Relaxed structures from a DFT study of Co on Zn's site in ZnSe (F-43m)

They can include metastable forms and reference structures, such as a clean host or a free molecule. Learned potentials proposed many of the starting structures, and made any amorphous part.

A periodic cell (CoSe128Zn127, net moment 3 μB), relaxed in HSE06:
256
Lattice="-11.4021 11.4021 11.4021 11.4021 -11.4021 11.4021 11.4021 11.4021 -11.4021" pbc="T T T"
Se 9.985 9.986 -9.986
Zn 11.401 8.554 -8.554
Zn 8.554 11.401 -8.554
Se 9.977 7.128 -7.128
Se 7.128 9.977 -7.128
Zn 5.701 5.701 -5.701
Zn 11.402 5.702 -5.702
Zn 8.552 8.552 -5.701
Zn 5.702 11.402 -5.702
Se 4.276 4.276 -4.276
Se 9.977 4.276 -4.277
Se 15.678 4.275 -4.275
Se 7.126 7.126 -4.276
Se 12.827 7.126 -4.276
Se 4.276 9.977 -4.276
Se 9.977 9.977 -4.276
Se 7.126 12.827 -4.276
Se 4.275 15.678 -4.276
Zn 17.103 2.85 -2.85
Zn 5.7 2.85 -2.85
Zn 11.402 2.851 -2.851
Zn 2.85 5.701 -2.85
Zn 8.551 5.701 -2.851
Zn 14.252 5.701 -2.85
Zn 5.701 8.551 -2.851
Zn 11.402 8.551 -2.85
Zn 2.851 11.402 -2.851
Zn 8.551 11.402 -2.85
Zn 5.701 14.253 -2.851
Zn 2.85 17.103 -2.85
Se 4.275 1.425 -1.425
Se 9.977 1.425 -1.426
Se 15.678 1.425 -1.425
Se 1.425 4.275 -1.425
Se 7.126 4.276 -1.425
Se 12.827 4.276 -1.425
Se 4.276 7.126 -1.425
Se 9.976 7.126 -1.425
Se 1.425 9.977 -1.425
Se 7.126 9.977 -1.425
Se 4.276 12.827 -1.425
Se 1.425 15.678 -1.425
Co 0 0 0
Zn 5.7 0 0
Zn 11.402 0 0
Zn 17.103 0 0
Zn 2.848 2.848 0.001
Zn 8.551 2.85 0
Zn 14.252 2.85 0
Zn 0 5.701 0
Zn 5.7 5.7 0
Zn 11.402 5.701 0
Zn 2.85 8.551 0
Zn 8.551 8.551 0
Zn 0 11.402 0
Zn 5.701 11.402 0
Zn 2.85 14.252 0
Zn 0 17.104 0
Se 4.275 -1.425 1.425
Se 9.977 -1.426 1.425
Se 15.678 -1.425 1.425
Se 1.417 1.416 1.417
Se 7.126 1.425 1.425
Se 12.827 1.425 1.425
Se 18.529 1.425 1.425
Se -1.425 4.275 1.425
Se 4.274 4.274 1.425
Se 9.977 4.276 1.425
Se 15.678 4.275 1.425
Se 1.425 7.126 1.425
Se 7.125 7.125 1.425
Se 12.827 7.126 1.425
Se -1.426 9.977 1.425
Se 4.276 9.977 1.425
Se 9.976 9.976 1.425
Se 1.425 12.827 1.425
Se 7.126 12.827 1.425
Se -1.425 15.678 1.425
Se 4.275 15.678 1.425
Se 1.425 18.529 1.425
Zn 2.848 0.001 2.848
Zn 0.001 2.848 2.848
Zn -2.851 17.104 2.85
Zn 5.7 -2.85 2.85
Zn 11.402 -2.851 2.851
Zn 17.103 -2.85 2.85
Zn 8.551 0 2.851
Zn 14.252 0 2.85
Zn 5.7 2.85 2.85
Zn 11.402 2.851 2.851
Zn 17.103 2.85 2.85
Zn -2.85 5.7 2.85
Zn 2.85 5.7 2.85
Zn 8.551 5.701 2.851
Zn 14.252 5.701 2.851
Zn 0 8.551 2.85
Zn 5.701 8.551 2.851
Zn 11.402 8.551 2.85
Zn -2.851 11.402 2.851
Zn 2.851 11.402 2.851
Zn 8.551 11.402 2.851
Zn 0 14.253 2.85
Zn 5.701 14.253 2.851
Zn 2.85 17.104 2.85
Se 4.275 -4.276 4.276
Se 9.977 -4.277 4.276
Se 15.678 -4.275 4.275
Se 1.425 -1.425 4.275
Se 7.126 -1.426 4.276
Se 12.827 -1.425 4.276
Se -1.425 1.425 4.275
Se 4.274 1.425 4.274
Se 9.977 1.425 4.276
Se 15.678 1.425 4.276
Se -4.276 4.276 4.276
Se 1.424 4.274 4.274
Se 7.126 4.275 4.275
Se 12.827 4.276 4.276
Se -1.426 7.126 4.276
Se 4.275 7.126 4.276
Se 9.976 7.126 4.276
Se -4.277 9.977 4.276
Se 1.425 9.977 4.276
Se 7.126 9.977 4.276
Se -1.426 12.827 4.276
Se 4.276 12.827 4.276
Se -4.276 15.678 4.275
Se 1.425 15.678 4.276
Zn 5.701 -5.701 5.701
Zn 11.402 -5.702 5.702
Zn 2.85 -2.85 5.701
Zn 8.551 -2.851 5.701
Zn 14.253 -2.851 5.701
Zn 0 0 5.701
Zn 5.7 0 5.7
Zn 11.402 0 5.701
Zn 2.85 2.85 5.701
Zn -2.851 2.85 5.701
Zn 8.551 2.85 5.701
Zn 14.252 2.85 5.701
Zn -5.701 5.701 5.701
Zn -0.001 5.7 5.7
Zn 5.701 5.701 5.701
Zn 11.402 5.702 5.702
Zn -2.851 8.551 5.701
Zn 2.85 8.551 5.701
Zn 8.551 8.552 5.701
Zn -5.702 11.402 5.702
Zn 0 11.402 5.701
Zn 5.702 11.402 5.702
Zn -2.851 14.253 5.701
Zn 2.85 14.253 5.701
Se 9.977 -7.128 7.128
Se 7.126 -4.276 7.127
Se 12.827 -4.276 7.126
Se 4.275 -1.426 7.126
Se 9.976 -1.425 7.126
Se 1.425 1.425 7.126
Se 7.125 1.425 7.126
Se 12.827 1.425 7.126
Se -1.426 4.275 7.126
Se 4.275 4.275 7.126
Se 9.976 4.276 7.126
Se -4.277 7.126 7.127
Se 1.425 7.125 7.126
Se 7.126 7.126 7.126
Se 12.827 7.128 7.128
Se -7.128 9.977 7.128
Se -1.426 9.977 7.126
Se 4.276 9.977 7.126
Se 9.977 9.977 7.127
Se -4.276 12.827 7.126
Se 1.425 12.827 7.126
Se 7.128 12.827 7.128
Zn 11.401 -8.554 8.554
Zn 8.552 -5.702 8.552
Zn 5.701 -2.851 8.552
Zn 11.402 -2.851 8.551
Zn 2.85 0 8.552
Zn 8.551 0 8.551
Zn 0 2.85 8.552
Zn 5.701 2.85 8.551
Zn 11.402 2.85 8.552
Zn -2.851 5.701 8.552
Zn 2.85 5.701 8.551
Zn 8.551 5.701 8.552
Zn -5.702 8.552 8.552
Zn 0 8.551 8.551
Zn 5.701 8.552 8.552
Zn 11.403 8.554 8.554
Zn -8.554 11.401 8.554
Zn -2.851 11.402 8.551
Zn 2.85 11.402 8.552
Zn 8.554 11.403 8.554
Se 9.986 -9.985 9.986
Se 7.128 -7.128 9.977
Se 4.276 -4.277 9.977
Se 9.977 -4.276 9.977
Se 1.425 -1.426 9.977
Se 7.126 -1.425 9.977
Se -1.426 1.425 9.977
Se 4.276 1.425 9.977
Se 9.976 1.425 9.977
Se -4.277 4.276 9.977
Se 1.425 4.276 9.977
Se 7.126 4.276 9.977
Se -7.128 7.128 9.977
Se -1.426 7.126 9.977
Se 4.276 7.126 9.977
Se 9.976 7.127 9.977
Se -9.986 9.986 9.985
Se -4.276 9.977 9.977
Se 1.425 9.977 9.977
Se 7.126 9.977 9.977
Zn 8.554 -8.554 11.401
Zn 5.702 -5.702 11.402
Zn 2.851 -2.851 11.402
Zn 8.551 -2.851 11.402
Zn 0 0 11.402
Zn 5.701 0 11.402
Zn -2.851 2.851 11.402
Zn 2.851 2.851 11.402
Zn 8.551 2.851 11.402
Zn -5.702 5.702 11.402
Zn 0 5.701 11.402
Zn 5.702 5.702 11.402
Zn -8.554 8.554 11.401
Zn -2.851 8.551 11.402
Zn 2.85 8.551 11.402
Zn 8.554 8.554 11.403
Se 7.126 -4.276 12.827
Se 4.276 -1.426 12.827
Se 1.425 1.425 12.827
Se 7.126 1.425 12.827
Se -1.426 4.276 12.827
Se 4.276 4.276 12.827
Se -4.276 7.126 12.827
Se 1.425 7.126 12.827
Se 7.128 7.128 12.827
Zn 5.701 -2.851 14.253
Zn 2.85 0 14.253
Zn 0 2.85 14.253
Zn 5.701 2.851 14.253
Zn -2.851 5.701 14.253
Zn 2.851 5.701 14.253
Se 4.275 -4.276 15.678
Se 1.425 -1.425 15.678
Se -1.425 1.425 15.678
Se 4.275 1.425 15.678
Se -4.276 4.275 15.678
Se 1.425 4.276 15.678
Zn 2.85 -2.85 17.103
Zn 0 0 17.104
Zn -2.85 2.85 17.104
Zn 2.85 2.85 17.103
Se 1.425 1.425 18.529

A periodic cell (CoSe128Zn127, net moment 3 μB), relaxed in DD-r2SCAN (15.6% exact exchange):
256
Lattice="-11.3277 11.3277 11.3277 11.3277 -11.3277 11.3277 11.3277 11.3277 -11.3277" pbc="T T T"
Se 9.918 9.918 -9.918
Zn 11.326 8.497 -8.497
Zn 8.497 11.327 -8.497
Se 9.911 7.081 -7.08
Se 7.08 9.912 -7.081
Zn 5.663 5.664 -5.663
Zn 11.327 5.664 -5.664
Zn 8.495 8.496 -5.664
Zn 5.664 11.328 -5.664
Se 4.247 4.248 -4.248
Se 9.911 4.248 -4.248
Se 15.575 4.248 -4.248
Se 7.079 7.08 -4.248
Se 12.743 7.08 -4.248
Se 4.248 9.912 -4.248
Se 9.911 9.912 -4.248
Se 7.079 12.744 -4.248
Se 4.247 15.576 -4.247
Zn 5.663 2.831 -2.831
Zn 11.327 2.832 -2.832
Zn 16.991 2.832 -2.832
Zn 2.831 5.663 -2.831
Zn 8.495 5.664 -2.832
Zn 14.159 5.664 -2.832
Zn 5.663 8.496 -2.832
Zn 11.327 8.496 -2.832
Zn 2.832 11.328 -2.832
Zn 8.495 11.328 -2.832
Zn 5.663 14.16 -2.832
Zn 2.831 16.992 -2.831
Se 4.247 1.416 -1.415
Se 9.911 1.416 -1.416
Se 15.575 1.416 -1.416
Se 1.415 4.247 -1.416
Se 7.079 4.248 -1.416
Se 12.743 4.248 -1.416
Se 4.247 7.08 -1.416
Se 9.911 7.08 -1.416
Se 1.416 9.912 -1.416
Se 7.079 9.912 -1.416
Se 4.247 12.744 -1.416
Se 1.415 15.576 -1.416
Co -0.001 0 0
Zn 5.663 0 0
Zn 11.327 0 0
Zn 16.991 0 0
Zn 2.83 2.83 0.001
Zn 8.495 2.832 0
Zn 14.159 2.832 0
Zn -0.001 5.663 0
Zn 5.663 5.663 0
Zn 11.327 5.664 0
Zn 2.832 8.496 0
Zn 8.495 8.495 0
Zn -0.001 11.328 0
Zn 5.663 11.328 0
Zn 2.831 14.16 0
Zn -0.001 16.992 0
Se 4.246 -1.416 1.416
Se 9.911 -1.416 1.416
Se 15.575 -1.416 1.416
Se 1.409 1.41 1.409
Se 7.079 1.416 1.416
Se 12.743 1.416 1.416
Se 18.408 1.416 1.416
Se -1.416 4.247 1.416
Se 4.246 4.247 1.416
Se 9.911 4.248 1.416
Se 15.575 4.248 1.416
Se 1.415 7.08 1.416
Se 7.079 7.079 1.416
Se 12.743 7.08 1.416
Se -1.417 9.912 1.416
Se 4.247 9.911 1.416
Se 9.911 9.912 1.416
Se 1.415 12.743 1.416
Se 7.079 12.744 1.416
Se -1.417 15.575 1.416
Se 4.247 15.576 1.417
Se 1.415 18.408 1.416
Zn 5.662 -2.831 2.832
Zn 11.327 -2.832 2.833
Zn 16.991 -2.832 2.832
Zn 2.829 0.001 2.83
Zn 8.495 0 2.832
Zn 14.159 0 2.832
Zn 0.001 2.83 2.831
Zn 5.663 2.832 2.832
Zn 11.327 2.832 2.832
Zn 16.991 2.832 2.832
Zn -2.832 5.663 2.832
Zn 2.831 5.664 2.832
Zn 8.495 5.664 2.832
Zn 14.159 5.664 2.832
Zn 0 8.496 2.832
Zn 5.663 8.495 2.832
Zn 11.327 8.496 2.832
Zn -2.833 11.328 2.832
Zn 2.832 11.328 2.832
Zn 8.495 11.328 2.832
Zn -0.001 14.159 2.832
Zn 5.663 14.16 2.832
Zn -2.832 16.992 2.832
Zn 2.831 16.992 2.832
Se 4.247 -4.248 4.248
Se 9.911 -4.248 4.249
Se 15.575 -4.248 4.248
Se 1.415 -1.416 4.248
Se 7.079 -1.416 4.248
Se 12.743 -1.416 4.248
Se -1.417 1.416 4.248
Se 4.246 1.416 4.247
Se 9.911 1.416 4.248
Se 15.575 1.416 4.248
Se -4.249 4.248 4.248
Se 1.415 4.247 4.247
Se 7.079 4.248 4.248
Se 12.743 4.248 4.249
Se -1.417 7.08 4.248
Se 4.247 7.079 4.248
Se 9.911 7.08 4.248
Se -4.249 9.912 4.248
Se 1.416 9.911 4.248
Se 7.08 9.911 4.248
Se -1.417 12.743 4.248
Se 4.248 12.743 4.249
Se -4.248 15.576 4.248
Se 1.415 15.576 4.248
Zn 5.663 -5.664 5.664
Zn 11.327 -5.664 5.665
Zn 2.831 -2.832 5.664
Zn 8.495 -2.832 5.664
Zn 14.159 -2.832 5.664
Zn -0.001 0 5.663
Zn 5.662 0 5.664
Zn 11.327 0 5.664
Zn -2.832 2.832 5.664
Zn 2.831 2.832 5.664
Zn 8.495 2.832 5.664
Zn 14.159 2.832 5.664
Zn -5.665 5.664 5.664
Zn -0.001 5.663 5.664
Zn 5.663 5.664 5.664
Zn 11.327 5.665 5.665
Zn -2.833 8.496 5.664
Zn 2.832 8.495 5.664
Zn 8.496 8.496 5.665
Zn -5.665 11.328 5.665
Zn -0.001 11.327 5.664
Zn 5.664 11.327 5.665
Zn -2.833 14.16 5.664
Zn 2.831 14.16 5.664
Se 9.912 -7.081 7.081
Se 7.08 -4.248 7.08
Se 12.743 -4.248 7.08
Se 4.247 -1.416 7.08
Se 9.911 -1.416 7.08
Se 1.415 1.416 7.08
Se 7.079 1.416 7.08
Se 12.743 1.416 7.08
Se -1.417 4.248 7.08
Se 4.247 4.248 7.08
Se 9.911 4.248 7.08
Se -4.249 7.08 7.08
Se 1.415 7.079 7.08
Se 7.079 7.08 7.08
Se 12.743 7.081 7.081
Se -7.081 9.912 7.081
Se -1.417 9.911 7.08
Se 4.248 9.911 7.08
Se 9.912 9.912 7.081
Se -4.248 12.744 7.08
Se 1.415 12.743 7.08
Se 7.08 12.743 7.081
Zn 11.326 -8.498 8.498
Zn 8.495 -5.664 8.496
Zn 5.663 -2.832 8.496
Zn 11.327 -2.832 8.496
Zn 2.831 0 8.496
Zn 8.495 0 8.496
Zn -0.001 2.832 8.496
Zn 5.663 2.832 8.496
Zn 11.327 2.832 8.496
Zn -2.833 5.664 8.496
Zn 2.831 5.664 8.496
Zn 8.496 5.664 8.496
Zn -5.665 8.496 8.496
Zn -0.001 8.495 8.496
Zn 5.664 8.496 8.496
Zn 11.328 8.497 8.498
Zn -8.498 11.327 8.498
Zn -2.833 11.328 8.496
Zn 2.831 11.328 8.496
Zn 8.497 11.329 8.497
Se 9.918 -9.919 9.918
Se 7.08 -7.081 9.912
Se 4.248 -4.248 9.912
Se 9.911 -4.248 9.912
Se 1.415 -1.416 9.912
Se 7.079 -1.416 9.912
Se -1.417 1.416 9.912
Se 4.247 1.416 9.912
Se 9.911 1.416 9.912
Se -4.249 4.249 9.912
Se 1.415 4.248 9.912
Se 7.079 4.248 9.912
Se -7.082 7.081 9.913
Se -1.417 7.08 9.912
Se 4.248 7.08 9.912
Se 9.912 7.08 9.912
Se -9.919 9.918 9.919
Se -4.249 9.912 9.912
Se 1.415 9.912 9.912
Se 7.08 9.912 9.912
Zn 8.497 -8.498 11.327
Zn 5.664 -5.665 11.328
Zn 2.832 -2.832 11.328
Zn 8.495 -2.832 11.328
Zn 0 0 11.328
Zn 5.663 0 11.328
Zn -2.833 2.832 11.328
Zn 2.832 2.832 11.328
Zn 8.495 2.832 11.328
Zn -5.665 5.665 11.329
Zn -0.001 5.664 11.328
Zn 5.664 5.665 11.328
Zn -8.498 8.497 11.327
Zn -2.833 8.496 11.328
Zn 2.831 8.496 11.328
Zn 8.497 8.497 11.329
Se 7.079 -4.248 12.744
Se 4.247 -1.416 12.744
Se 1.415 1.416 12.744
Se 7.079 1.416 12.744
Se -1.417 4.248 12.744
Se 4.248 4.249 12.744
Se -4.249 7.08 12.744
Se 1.415 7.08 12.744
Se 7.08 7.081 12.744
Zn 5.663 -2.832 14.16
Zn 2.831 0 14.16
Zn 0 2.832 14.16
Zn 5.663 2.832 14.16
Zn -2.833 5.664 14.16
Zn 2.831 5.664 14.16
Se 4.247 -4.248 15.576
Se 1.416 -1.416 15.576
Se -1.416 1.416 15.576
Se 4.247 1.416 15.576
Se -4.248 4.248 15.576
Se 1.416 4.248 15.576
Zn 2.831 -2.832 16.992
Zn -0.001 0 16.992
Zn -2.832 2.832 16.992
Zn 2.831 2.832 16.992
Se 1.415 1.416 18.408

A periodic cell (CoSe128Zn127, net moment 3 μB), relaxed in r2SCAN:
256
Lattice="-11.333 11.333 11.333 11.333 -11.333 11.333 11.333 11.333 -11.333" pbc="T T T"
Se 9.935 9.935 -9.935
Zn 11.331 8.506 -8.506
Zn 8.506 11.331 -8.506
Se 9.917 7.087 -7.087
Se 7.087 9.917 -7.087
Zn 5.666 5.667 -5.666
Zn 11.333 5.669 -5.669
Zn 8.5 8.501 -5.667
Zn 5.668 11.333 -5.669
Se 9.916 4.251 -4.251
Se 7.083 7.084 -4.251
Se 4.251 9.917 -4.251
Se 4.249 4.25 -4.25
Se 15.583 4.249 -4.249
Se 12.749 7.083 -4.25
Se 9.916 9.917 -4.25
Se 7.083 12.75 -4.25
Se 4.249 15.584 -4.249
Zn 5.665 2.833 -2.833
Zn 11.332 2.834 -2.834
Zn 17 2.832 -2.832
Zn 2.832 5.666 -2.833
Zn 8.499 5.667 -2.833
Zn 14.166 5.666 -2.833
Zn 5.666 8.5 -2.833
Zn 11.332 8.5 -2.833
Zn 2.834 11.333 -2.834
Zn 8.499 11.333 -2.833
Zn 5.666 14.167 -2.833
Zn 2.832 17.001 -2.832
Se 4.248 1.416 -1.416
Se 9.916 1.417 -1.417
Se 15.582 1.416 -1.416
Se 1.416 4.249 -1.416
Se 7.082 4.25 -1.417
Se 12.749 4.25 -1.417
Se 4.249 7.083 -1.417
Se 9.916 7.083 -1.416
Se 1.416 9.917 -1.417
Se 7.082 9.916 -1.416
Se 4.249 12.75 -1.417
Se 1.416 15.583 -1.416
Co -0.001 0 0
Zn 5.665 0 0
Zn 11.332 0 0
Zn 17 0 0
Zn 2.826 2.827 0.002
Zn 8.499 2.833 0
Zn 14.166 2.833 0
Zn -0.001 5.666 0
Zn 5.664 5.664 0
Zn 11.332 5.666 0
Zn 2.833 8.5 0
Zn 8.498 8.499 0
Zn -0.001 11.333 0
Zn 5.666 11.333 0
Zn 2.833 14.166 0
Zn -0.001 17 0
Se 4.248 -1.416 1.416
Se 9.916 -1.417 1.417
Se 15.582 -1.416 1.417
Se 1.397 1.398 1.398
Se 7.083 1.416 1.417
Se 12.749 1.417 1.417
Se 18.417 1.416 1.416
Se -1.417 4.249 1.416
Se 4.245 4.246 1.416
Se 9.916 4.25 1.417
Se 15.583 4.25 1.417
Se 1.416 7.083 1.417
Se 7.081 7.082 1.417
Se 12.749 7.083 1.417
Se -1.418 9.917 1.417
Se 4.249 9.916 1.417
Se 9.915 9.916 1.417
Se 1.416 12.749 1.417
Se 7.082 12.75 1.417
Se -1.417 15.583 1.417
Se 4.249 15.583 1.417
Se 1.416 18.417 1.416
Zn 5.665 -2.833 2.833
Zn 11.332 -2.834 2.834
Zn 17 -2.832 2.833
Zn 2.826 0.002 2.827
Zn 8.499 0 2.833
Zn 14.166 0 2.834
Zn 0.001 2.827 2.827
Zn 5.665 2.832 2.833
Zn 11.333 2.834 2.834
Zn 17 2.833 2.833
Zn -2.833 5.666 2.833
Zn 2.832 5.666 2.833
Zn 8.499 5.666 2.834
Zn 14.166 5.667 2.834
Zn -0.001 8.5 2.834
Zn 5.666 8.499 2.834
Zn 11.333 8.5 2.833
Zn -2.835 11.333 2.834
Zn 2.834 11.333 2.834
Zn 8.499 11.333 2.833
Zn -0.001 14.166 2.834
Zn 5.666 14.167 2.834
Zn -2.833 17.001 2.833
Zn 2.832 17 2.833
Se 15.583 -4.249 4.25
Se 1.416 -1.416 4.249
Se 7.082 -1.417 4.25
Se -1.417 1.416 4.249
Se 4.245 1.415 4.246
Se 15.583 1.417 4.25
Se 1.415 4.246 4.246
Se 7.082 4.249 4.25
Se -1.417 7.083 4.25
Se 4.249 7.082 4.25
Se -4.25 15.584 4.25
Se 1.416 15.583 4.25
Se 9.916 -4.252 4.252
Se 4.249 -4.25 4.25
Se 12.749 -1.417 4.25
Se 9.916 1.417 4.25
Se -4.25 4.25 4.25
Se 12.749 4.251 4.252
Se 9.916 7.083 4.25
Se -4.252 9.917 4.252
Se 1.416 9.916 4.25
Se 7.083 9.916 4.25
Se -1.417 12.75 4.25
Se 4.251 12.749 4.252
Zn 5.666 -5.667 5.667
Zn 11.333 -5.669 5.669
Zn 2.832 -2.833 5.666
Zn 8.499 -2.834 5.667
Zn 14.166 -2.834 5.667
Zn -0.001 0 5.666
Zn 5.664 0 5.664
Zn 11.332 0 5.667
Zn -2.833 2.833 5.666
Zn 2.832 2.832 5.666
Zn 8.499 2.833 5.666
Zn 14.166 2.834 5.667
Zn -5.667 5.667 5.667
Zn -0.001 5.664 5.664
Zn 5.666 5.666 5.667
Zn 11.332 5.669 5.669
Zn -2.834 8.5 5.667
Zn 2.833 8.499 5.667
Zn 8.5 8.5 5.668
Zn -5.669 11.333 5.669
Zn -0.001 11.333 5.667
Zn 5.668 11.333 5.669
Zn -2.834 14.167 5.666
Zn 2.833 14.166 5.667
Se 9.917 -7.087 7.087
Se 7.083 -4.251 7.084
Se 12.749 -4.25 7.084
Se 4.249 -1.417 7.083
Se 9.916 -1.417 7.083
Se 1.416 1.416 7.083
Se 7.081 1.416 7.082
Se 12.749 1.417 7.083
Se -1.417 4.25 7.083
Se 4.249 4.249 7.082
Se 9.916 4.25 7.084
Se -4.251 7.084 7.084
Se 1.416 7.081 7.082
Se 7.083 7.083 7.083
Se 12.748 7.087 7.087
Se -7.088 9.918 7.087
Se -1.417 9.916 7.083
Se 4.25 9.916 7.084
Se 9.916 9.917 7.084
Se -4.251 12.75 7.084
Se 1.416 12.75 7.083
Se 7.087 12.749 7.087
Zn 11.331 -8.506 8.506
Zn 8.5 -5.668 8.501
Zn 5.666 -2.834 8.5
Zn 11.332 -2.833 8.5
Zn 2.833 0 8.5
Zn 8.498 0 8.499
Zn -0.001 2.833 8.5
Zn 5.666 2.833 8.5
Zn 11.332 2.833 8.5
Zn -2.834 5.667 8.5
Zn 2.833 5.666 8.5
Zn 8.5 5.667 8.501
Zn -5.668 8.501 8.501
Zn 0 8.499 8.499
Zn 5.667 8.5 8.501
Zn 11.334 8.506 8.506
Zn -8.507 11.332 8.506
Zn -2.834 11.333 8.5
Zn 2.833 11.333 8.5
Zn 8.505 11.335 8.506
Se 9.935 -9.935 9.936
Se 7.087 -7.087 9.918
Se 4.251 -4.252 9.917
Se 9.916 -4.25 9.917
Se 1.416 -1.417 9.917
Se 7.082 -1.417 9.916
Se -1.418 1.417 9.917
Se 4.249 1.417 9.917
Se 9.915 1.416 9.916
Se 1.416 4.25 9.917
Se -4.252 4.251 9.917
Se 7.083 4.25 9.916
Se -7.088 7.087 9.918
Se -1.417 7.083 9.916
Se 4.25 7.083 9.916
Se 9.916 7.084 9.917
Se -9.936 9.935 9.936
Se -4.25 9.917 9.917
Se 1.416 9.916 9.916
Se 7.084 9.917 9.917
Zn 8.506 -8.506 11.332
Zn 5.668 -5.669 11.333
Zn 2.834 -2.834 11.333
Zn 8.499 -2.833 11.333
Zn -0.001 0 11.333
Zn 5.666 0 11.333
Zn -2.835 2.834 11.333
Zn 2.834 2.834 11.333
Zn 8.499 2.833 11.333
Zn -5.669 5.669 11.333
Zn -0.001 5.666 11.333
Zn 5.668 5.669 11.333
Zn -8.507 8.506 11.332
Zn -2.834 8.5 11.333
Zn 2.833 8.5 11.333
Zn 8.505 8.506 11.335
Se 4.249 -1.417 12.75
Se 1.416 1.417 12.75
Se -1.417 4.25 12.75
Se 4.251 4.251 12.75
Se 7.087 7.087 12.749
Se 7.083 -4.25 12.75
Se 7.082 1.417 12.75
Se -4.251 7.083 12.75
Se 1.416 7.083 12.75
Zn 5.666 -2.834 14.167
Zn 2.833 0 14.166
Zn -0.001 2.833 14.166
Zn 5.666 2.834 14.167
Zn -2.834 5.666 14.167
Zn 2.833 5.667 14.167
Se 4.249 -4.249 15.584
Se 1.416 -1.416 15.583
Se -1.417 1.416 15.583
Se 4.249 1.417 15.583
Se -4.25 4.249 15.584
Se 1.416 4.25 15.583
Zn 2.832 -2.832 17.001
Zn -0.001 0 17.001
Zn -2.833 2.832 17.001
Zn 2.832 2.833 17.001
Se 1.416 1.416 18.417
